Computed values

Formula, Symmetry, System, Functional, Remark, Result
orthorhombic Cd3STe2(100), "Imm2, No. 44", film 11.1 angstroms in thickness, HISS+SOC, -, ionization potential 6.08 eV
hexagonal ordered Hf0.25Zr0.75N, "P-6m2, No. 187", "V_Zr^× (site 1 of 2), relative to the pure elements, supercell of 32 atoms", OFR2, doubtful: it includes the strain energy of another functional's geometry, formation energy 4.32 eV
IrSn4, -, "slab cut parallel to the (100) plane, ~13 Å thick, outermost Sn replaced by Ga", HSE06 hybrid DFT, doubtful, density of states within about 0.2 eV of the Fermi level 0.458 states/eV per atom
tetragonal Cu2MnGaSe4, "I-42m, No. 121", "Si_Ga, substitution level 1/4", DFT (PBEsol), -, substitution energy 0.47 eV
K2MnCl4Br2, I4/mmm, "Re substituting for Mn, 1 in 4", r²SCAN+rVV10, -, net spin moment of the cell 12 μB; largest spin moment on one atom 3.056 μB
rhombohedral MgVN2(10-10), "R-3m, No. 166", film 6.7 angstroms in thickness, r2SCAN meta-GGA, -, electron affinity 4.33 eV
La2Cu3Ga, Fmmm, -, vdW-DF2, -, density of states within about 0.4 eV of the Fermi level 0.868 states/eV per atom
rhombohedral Sr2AuP, "R3m, No. 160", -, HSE06 hybrid DFT, -, bulk modulus 30 GPa
A15 Ti3Pt, -, "Ca_Ti, substitution level 1/24", SOGGA, doubtful: it includes the strain energy of another functional's geometry, substitution energy 2.85 eV
Heusler TiPd2Al, "Fm-3m, No. 225", -, SOGGA, -, density of states within about 0.2 eV of the Fermi level 0.845 states/eV per atom; mean Fermi velocity 3.011 10⁵ m/s
tetragonal Y4RuPt3, "P4/mmm, No. 123", "V_Pt^× (site 1 of 2), supercell of 32 atoms", vdW-DF2, -, density of states within about 0.4 eV of the Fermi level 0.497 states/eV per atom
tetragonal Cs2PbF2Cl2(100), "I4/mmm, No. 139", film 9.7 angstroms in thickness, HSE06 hybrid DFT, -, mean distance to the nearest neighbour 2.713 Å; distance between the film's outermost nuclei 7.747 Å; shortest distance between two atoms 2.203 Å